Simulation summary

V_La^{×} in CaLa2SnN (P4/mmm, tetragonal) (30-atom cell) was studied in HSE06, where its DOS within ~0.4 eV of EF equals 0.268 states/eV per atom. Cu substituting for Pd (13-fold site) in Pd6Al5 (C2/m) (1 in 18) was studied in r2SCAN+SOC, where its DOS within ~0.4 eV of EF equals 0.350 states/eV per atom.